When an O–F defect pair (O_N–F_i) in wurtzite gallium(III) nitride (charge +1, spin 1/2, about C1 symmetry, nucleus: Ga with 4 N at 1.94 to 1.95 Å, 1.95 Å from the atom with the most spin) is calculated with DD-PBE0 on HSE06 geometries (remark: this charge is never the stable one; the isotropic part lacks core polarization), the isotropic ⁶⁹Ga hyperfine coupling a is -72.5 MHz and the axial ⁶⁹Ga hyperfine coupling b (A∥ = a + 2b) is -1.69 MHz.
We ran HSE on P incorporated on the O sublattice in beta-gallia in C2/m (charge 0, spin 1/2, on the O site with 3 Ga at a mean 1.91 Å, about Cs symmetry, nucleus: Ga with 3 O at 1.83 to 1.84 Å and 1 P at 2.20 Å, 2.2 Å from the atom with the most spin) (remark: this charge is never the stable one; the isotropic part lacks core polarization) and found that its isotropic ⁶⁹Ga hyperfine coupling a is -54.5 MHz and its axial ⁶⁹Ga hyperfine coupling b (A∥ = a + 2b) is 4.25 MHz.